Crystal  Space group  System  Method  Remark  Surface energy [J/m²]
Na6ScNb3Si6O24  P1  (010)-oriented surface  r2SCAN  may be polar  1.0
Ho2AuZn16  R3m  (01-12)-oriented surface  r2SCAN  -  1.3
TiMoPd6  Pmm2  (010)-oriented surface  r2SCAN  -  2.1
Hf3SnC2 MAX phase  -  (0001)-oriented surface  r2SCAN  -  1.9
YCuSb2  P4/nmm  (101) surface  r2SCAN  -  0.8
pyrochlore yttrium dititanate  -  (111)-oriented surface  r2SCAN+U  may be polar  1.5
Hf3Os3GeAs2  P-62m  (20-21)-oriented surface  r2SCAN  -  1.7
ScO  Pmmn  (101) surface  r2SCAN  -  0.9
Sc5Rh2In4  Pbam  (100) surface  r2SCAN  -  1.3
Ba3Zn2P4  C2/m  (311)-oriented surface  r2SCAN  -  0.6
lithium thioindate (LiInS2)  Pna21  (120)-oriented surface  r2SCAN+rVV10  -  0.6
ScIrCu  Imma  (031)-oriented surface  r2SCAN  -  2.0
K3Ca2TaO6  C2/m  (131)-oriented surface  r2SCAN  -  0.6
Ru5Ir7  Cm  (311)-oriented surface  r2SCAN  -  2.6
Zr6Cu7Zn16  Fm-3m  (211) surface  PBEsol  -  1.8
NbTe5  Cmcm  (041) surface  r2SCAN+D4  -  0.2